amorphous InGaZnO₄ with a low mass density of 5.24 g cm⁻³, Ga atom (bonded to 4 O; 1.84 Å from the defect) at an O vacancy (charge 0; the missing O was bonded to 1 In, 2 Ga and 1 Zn; nearest metals Zn at 1.7 Å, Ga at 1.8 Å, Ga at 1.9 Å, In at 2.5 Å and Zn at 3.7 Å) / r2SCAN (remark: not checked against measurements; a learned potential made the glass; with the core hole its sign may differ) / initial-state Ga 1s binding-energy shift (relative to its element's mean in the defect-free film) 0.11 eV / initial-state Ga 1s binding-energy shift (relative to the same atom without the defect) 0.01 eV
hydroxylated α-cristobalite SiO₂(101) (4.9 OH/nm², single silanols), etch step (*O)2(*S)SiF + CH3F(g) → (*O)2SiF2 + *S(CH3) (CH3F breaking the Si-S back bond; S in place of one of the site's O neighbours), 1.63 nm² cell / HSE06-D3(BJ)//r2SCAN+rVV10 with a CCSD(T) cluster correction (remark: not checked against measurements) / adsorption energy before reaction (negative if bound) -0.37 eV